DFT results

Compound  System  Method  d_min(S_ads-N_surf) [angstrom]  Shortest N-H···O hydrogen bond length, from surface H to acceptor O [angstrom]  Largest change in S–O bond distance upon adsorption [angstrom]
SO2 adsorbed on β-Si3N4(0001) with 6.0 NH2 and 6.0 NH per nm²  coverage 0.67 per nm², intact  r²SCAN+rVV10  2.27  2.20  0.022